Calculated properties

We ran r2SCANh on Ag23PbHgO4(PO4)7 (space group P1) and found that its ρ_calc is 6.76 g/cm³ and its energy relative to competing phases is 35 meV/atom.